First-principles data

| compound | space group | case | method | calculated energy of the lowest unoccupied state relative to the highest occupied state [eV] |
|---|---|---|---|---|
| stannite Cu2ZnGeSe4 | I-42m, No. 121 | Ta on the Cu site, 1 of 8 replaced | hybrid DFT (HSE06) | 0.000 |